Calculations on Bi4NO4I (space group C2/m) with DFT (LDA) yield an average volume per atom of 18.3 A^3/atom.

Calculations on intermetallic Ni3Cu3Sn2 (space group Amm2, no. 38) (-3% biaxial strain in the (001) plane) with PET-OMat-S (machine-learned potential) yield a ΔE vs. the undeformed cell of 14.42 meV atom⁻¹ and an avg. in-plane stress (+ = tension) of -5.697 GPa.